First-principles data

According to r2SCAN+rVV10, the ligand transfer F* + Sn(acac)2 → acac* + SnF(acac), which hands acac to a top Sc atom (originally bonded to 5 F) on ScF3(100) at its fivefold site (1.62 nm² cell) (remark: this method missed its lab check on barriers; a higher saddle may lie on the way; a lower path may exist; the product has a lower form; the saddle covers only a later part of the step) has an overall barrier (largest rise from any state to a later one, desorption included) of 2.07 eV.

According to HSE06 hybrid DFT, Ga_Sb in zincblende GaSb (in its lowest form at each charge) (remark: the spin is unsure; it may have changed its form; not checked against measurements) has a transition level above the valence band top at a hydrostatic volume change of -1.5% (0/-1) of 0.024 eV, a transition level above the valence band top at -2% biaxial strain in the (001) plane in the most favourable orientation (0/-1) of 0.014 eV and a transition level above the valence band top at -1% strain under uniaxial stress along [110] in the most favourable orientation (0/-1) of 0.012 eV.

According to GGA-PBEsol, Sn_Zn in ZnTe (#216) (neutral, Sn relaxed off the site, like an interstitial beside a vacancy) has a distance from Sn to Te (the 3 nearest Te among the neighbors of Sn and of its starting site) of 2.90 Å, a stretching force constant between Sn and Te (the 3 nearest Te among the neighbors of Sn and of its starting site) of 4.1 eV/Å², a distance from Sn to Zn (the 3 nearest Zn among the neighbors of Sn and of its starting site) of 3.15 Å, a stretching force constant between Sn and Zn (the 3 nearest Zn among the neighbors of Sn and of its starting site) of 1.1 eV/Å², a distance from Sn to Te (the 4th nearest Te among the neighbors of Sn and of its starting site) of 4.11 Å and a stretching force constant between Sn and Te (the 4th nearest Te among the neighbors of Sn and of its starting site) of 0.0 eV/Å².

According to rev-vdW-DF2, V single atom on a free-standing 1H-TaS2 monolayer with a single O-for-S substitution in the top S layer (at the transition state for passing through) has a shortest V-Ta distance of 2.57 Å and a deformation energy of the sheet of 4.28 eV.

According to r2SCAN meta-GGA, an O atom (of a hydroxyl; neighbours Ga at 1.88 Å (which has 4 O), Ga at 1.93 Å (5 O); H at 0.973 Å; 0.97 Å from the defect) at interstitial H (charge +1; as a hydroxyl; nearest metals Ga at 2.5 Å, Ga at 2.6 Å, Ga at 2.7 Å, Zn at 2.9 Å and Ga at 2.9 Å) in amorphous gallium zinc oxide with an atomic Ga:Zn ratio of 2:1 (remark: such values missed their lab check; a learned potential made the glass; includes a lasting rearrangement of the glass; the sign means little, as η is near 1) has a quadrupole coupling C_Q of ¹⁷O of 7.40 MHz and a field-gradient asymmetry η of 0.82.

At the optB88-vdW//rev-vdW-DF2 level, the decomposition of surface-bound CH3CH2I to surface-bound C2H5 and I on Ir(111) with 7.8 coadsorbed Cl atoms per nm² (1.03 nm² cell) (remark: the same calculation in rev-vdW-DF2 missed its lab check on clean surfaces' barriers; the barrier may be too high, as the path starts above the reactants' lowest state; the layer rearranges into a higher form than its reference, and a lower one may exist; the search may have missed a lower arrangement of the layer; a lower path, on which other bonds change too, may exist) shows an activation barrier from the adsorbed reactant of 1.69 eV, an energy of the transition state relative to the gas-phase reactant of 1.15 eV and an energy of the transition state less that on the clean surface, both relative to the gas of 2.06 eV.

At the LAK on r2SCAN geometries level, a Ga atom (bonded to 5 O; to 4 O without the defect; 3.33 Å from the defect) at an O vacancy (charge 0; the missing O was bonded to 1 In and 2 Ga; nearest metals Ga at 1.8 Å, In at 1.8 Å, Ga at 2.8 Å, Ga at 3.3 Å and Zn at 3.3 Å) in amorphous oxide with a metal composition of In:Ga:Zn = 1:3:2 (remark: such values missed their lab check; a learned potential made the glass) shows a quadrupole coupling C_Q of ⁷¹Ga of -12.2 MHz.

At the DLPNO-CCSD(T)/CBS//B3LYP-D4 plus ωB97M-V/SMD solvation level, the reaction of H3O⁺(aq) with the low-k SiOCH model cluster Si(OH)3-CH3 that hydrolyzes the Si–C bond (4 further explicit waters, etchant at 1 mol/L, dissociative path) (remark: this method missed its lab check; in ωB97M-V/SMD it lies below a neighboring minimum, so is no barrier from that side; probably too high, as the hydronium must stay beside the bond) shows a Gibbs energy of the second transition state relative to the separated reactants (H transfer, 25 °C) of 131.4 kJ/mol.